DFT results

vdW-DF2 run on 1T-HfSe2 finished: lowest optical phonon at the zone centre (negative if imaginary) = 66.26 cm⁻¹
DFT (PBEsol) run on KLuS2 [R-3m] finished: lowest optical phonon at the zone centre (negative if imaginary) = 102.2 cm⁻¹
PET-OMAD-S+D3(BJ) (machine-learned potential) run on ordered W0.5Mo0.5SSe [P-6m2] finished: lowest optical phonon at the zone centre (negative if imaginary) = 36.24 cm⁻¹
SevenNet-l3i5 (machine-learned potential) run on Ba2CuSe3 [P-6] finished: lowest optical phonon at the zone centre (negative if imaginary) = 18.14 cm⁻¹
DFT (PBEsol) run on HfTaN2 [P-6m2], +0.5% axial strain in the [0001] direction finished: lowest optical phonon at the zone centre (negative if imaginary) = 115.7 cm⁻¹
DFT (PBEsol) run on hexagonal Li3Sb finished: lowest optical phonon at the zone centre (negative if imaginary) = 54.01 cm⁻¹, mean electronic relative permittivity = 8.328, long-wavelength refractive index (mean over directions) = 2.886
DFT (PBEsol) run on AgIn [P-6m2], (0001) biaxial strain, ε = +1.5% finished: lowest optical phonon at the zone centre (negative if imaginary) = 75.41 cm⁻¹
DFT (r2SCAN) run on SrCN2 [R-3m], at the lattice parameters of CaCN2 finished: lowest optical phonon at the zone centre (negative if imaginary) = 283.3 cm⁻¹
PBE+D3(BJ) run on ordered LiCl0.8Br0.2 [I4/mmm] finished: lowest optical phonon at the zone centre (negative if imaginary) = 68.61 cm⁻¹
DFT (PBEsol) run on Mg3P2 [P-3m1] finished: lowest optical phonon at the zone centre (negative if imaginary) = 162.3 cm⁻¹, mean electronic relative permittivity = 9.302, long-wavelength refractive index (mean over directions) = 3.050
DFT (PBE) run on wurtzite AlSb, +2% biaxial strain in (10-10), no Poisson relaxation finished: lowest optical phonon at the zone centre (negative if imaginary) = 50.67 cm⁻¹
MACE-MPA-0 (machine-learned potential) run on C15 LaNi2 [Fd-3m], +1.5% biaxial strain in the (111) plane finished: lowest optical phonon at the zone centre (negative if imaginary) = 87.29 cm⁻¹
MACE-MPA-0 (machine-learned potential) run on Cu3PO4F3 [R3] finished: lowest optical phonon at the zone centre (negative if imaginary) = 54.72 cm⁻¹
MACE-MPA-0 (machine-learned potential) run on Hf4CP3 [Pmmm] finished: lowest optical phonon at the zone centre (negative if imaginary) = 51.68 cm⁻¹
CHGNet 0.3.0 (machine-learned potential) run on rock-salt PbTe [Fm-3m], +1.2% axial strain in the [001] direction finished: lowest optical phonon at the zone centre (negative if imaginary) = 22.40 cm⁻¹
DFT (LDA) run on 1T-TaSe2 finished: lowest optical phonon at the zone centre (negative if imaginary) = 155.4 cm⁻¹
DFT (PBEsol) run on IrRhAl2 [P4/mmm], (001) biaxial strain, ε = +2% finished: lowest optical phonon at the zone centre (negative if imaginary) = 119.7 cm⁻¹
PET-OMAD-S (machine-learned potential) run on Ta3Al5 [Pmmm] finished: lowest optical phonon at the zone centre (negative if imaginary) = 109.1 cm⁻¹
PET-OMat-S (machine-learned potential) run on TiNb2CN2 [I4mm] finished: lowest optical phonon at the zone centre (negative if imaginary) = 145.7 cm⁻¹
DFT (PBE) run on CsCl-type AgLa [Pm-3m], (001) biaxial strain, ε = -1% finished: lowest optical phonon at the zone centre (negative if imaginary) = 94.07 cm⁻¹
Stillinger-Weber (force field) run on ordered Cd0.5Hg0.5S [R3m], +1% axial strain in the [11-20] direction finished: lowest optical phonon at the zone centre (negative if imaginary) = 74.13 cm⁻¹
DFT (r2SCAN) run on TaLiS2 [P63/mmc] finished: lowest optical phonon at the zone centre (negative if imaginary) = -174.3 cm⁻¹
MACE-MPA-0+D3(BJ) (machine-learned potential) run on RbInZr2O6 [I-42m], at 2 GPa finished: lowest optical phonon at the zone centre (negative if imaginary) = -136.8 cm⁻¹
DFT (PBEsol) run on SbInSe2Te, nanosheet, +1% equibiaxial in-plane strain finished: lowest optical phonon at the zone centre (negative if imaginary) = 25.73 cm⁻¹